Simulation summary

NiRe2O8 (P-3m1) by SCAN+rVV10 => volume 15 Å³/atom
Cs5AuSOSe (P4mm) by r2SCAN => volume 44 Å³/atom